When Cr2Te3 in R-3 is calculated with r2SCAN+rVV10, the states at Fermi level with spin-orbit coupling is 0.22 per eV per atom.
We ran r2SCAN meta-GGA on LaAu4In5 in C2/m and found that its theoretical band gap is 0.00 eV.
When orthorhombic Li8Sb2Po in Immm is calculated with r2SCAN meta-GGA, the mean Bader basin volume (Li) is 4.1 Å³, the mean Bader basin volume (Sb) is 61.5 Å³ and the mean Bader basin volume (Po) is 61.1 Å³.
We ran r2SCAN + SOC on triclinic C16H14F6N4O6S2Te2 in P-1 and found that its valence spin splitting is 0.00 meV, its valence spin splitting coefficient α is 0.00 eV Å, its conduction spin splitting is 0.00 meV and its conduction spin splitting coefficient α is 0.00 eV Å.
When HfPd6Cu5 in Cmmm is calculated with r2SCAN meta-GGA, the electrons per atom (filled shells, Hf 5d) is 2.8, the band centre from the Fermi level (filled shells, Hf 5d) is -3.55 eV, the electrons per atom (filled shells, Pd 4d) is 9.4, the band centre from the Fermi level (filled shells, Pd 4d) is -3.13 eV, the electrons per atom (filled shells, Cu 3d) is 9.8 and the band centre from the Fermi level (filled shells, Cu 3d) is -2.37 eV.
We ran r2SCAN meta-GGA on tetragonal Sc3Rh2Ag in P4/mmm and found that its resistivity times mean free path along worst axis is 13.7 ×10⁻¹⁶ Ω m².
We ran r2SCAN+rVV10 on TlAgTeBr6 in P312 and found that its electron mass (in the ab plane) is 1.1 m_e and its electron mass (along c) is 0.66 m_e.
When C3H8ClNO2 in P21/c is calculated with HSE06 hybrid DFT, the theoretical band gap is 5.95 eV.